Calculated properties

Formula & Case & Method & Remark & Initial-state C 1s binding-energy shift from the perfect crystal (mean over 2 atoms 2.9 Å from the defect's centre, the lower in value of 2 sorts there) [eV] & Initial-state C 1s binding-energy shift from the perfect crystal (mean over 2 atoms 2.9 Å from the defect's centre, the higher in value of 2 sorts there) [eV] & Initial-state C 1s binding-energy shift from the perfect crystal (one atom 3.5 Å from the defect's centre) [eV] & Initial-state C 1s binding-energy shift from the perfect crystal (mean over 2 atoms 3.6 Å from the defect's centre) [eV] & Initial-state C 1s binding-energy shift from the perfect crystal (one atom 3.8 Å from the defect's centre) [eV] & Initial-state C 1s binding-energy shift from the perfect crystal (one atom 4.8 Å from the defect's centre) [eV] \\
\hline
4H-SiC & chlorine-oxygen pair (Cl_{C}–O_{i}), 4H structure, charge state -1, at the carbon site coordinated by 4 silicon atoms at 1.89 Å & r2SCAN & such values missed their lab check & -0.84 & -0.35 & -0.14 & -0.57 & -0.32 & -0.57 \\